DFT results

[transition-state theory on r2SCAN+rVV10 (no better than guessing on published processes)] bare W(110) versus amorphous SiO2 with 4.1 OH per nm², initial uptake of dichlorobis(cyclopentadienyl)hafnium after the inhibitor acetic acid (100 Pa; a full layer wherever it stays), precursor at 10 Pa (remark: this method missed its lab check on sticking probabilities; first steps on ideal surfaces, not a film's selectivity; one patch of a glass that a learned potential made; the limits are for a further step that takes 1 s or no time; the reference surface relaxed to a lower form; the slab has a lower form; this approach missed its lab check on selectivity; uptake on SiO2 is rough; uptake on W(110) may be too low): lower limit of log10 of the uptake rate on W(110) over that on SiO2 (150 °C) = -40.3, lower limit of log10 of the uptake rate on W(110) over that on SiO2 (250 °C) = -32.4, upper limit of log10 of the uptake rate on W(110) over that on SiO2 (150 °C) = -35.1, upper limit of log10 of the uptake rate on W(110) over that on SiO2 (250 °C) = -28.1